Computed values

DFT-PBE gives the Sc1 W6 Zr2 (0001) surface (space group P-3m1, no. 164) an E$_{surf}$ of 2.51 J/m^2.
DFT-PBE predicts that the Ba2 Mo3 Nb1 P4 (001) surface (space group P4$_{2}$/mcm, no. 132) (same facet, different termination) has an E$_{surf}$ of 1.07 J/m^2.
DFT (r2SCAN) gives the (010) surface of petříčekite (CuSe$_{2}$) an E$_{surf}$ of 0.24 J/m^2.
DFT-PBE gives the La (10-11) surface (space group P6/mmm, no. 191) an E$_{surf}$ of 0.75 J/m^2.
DFT (r2SCAN) gives the Mo5 N6 (11-21) surface (space group P6$_{3}$/mcm, no. 193) an E$_{surf}$ of 2.63 J/m^2.
DFT (r2SCAN) gives the (010) surface of PdAl12 (space group Cmmm) an E$_{surf}$ of 1.10 J/m^2.
r²SCAN+rVV10 gives the Ac1 Ca1 I3 Te1 (001) surface (space group P2$_{1}$/m, no. 11) an E$_{surf}$ of 0.17 J/m^2.
DFT (r2SCAN) predicts that the Hf2 S1 (0001) surface (space group P6$_{3}$/mmc, no. 194) has an E$_{surf}$ of 1.47 J/m^2.
DFT (r2SCAN) gives the C1 N3 Th4 (310) surface (space group Pm-3m, no. 221) an E$_{surf}$ of 1.45 J/m^2.
DFT (r2SCAN) predicts that the (110) surface of SrNi4Al (space group Cmmm) (no spin) has an E$_{surf}$ of 1.40 J/m^2.
DFT-PBE gives the Ba3 Li1 N1 (20-21) surface (space group P6$_{3}$/mmc, no. 194) an E$_{surf}$ of 0.30 J/m^2.
DFT (r2SCAN) predicts that the Ge1 La1 Pd1 (11-23) surface (space group P6$_{3}$/mmc, no. 194) has an E$_{surf}$ of 1.12 J/m^2.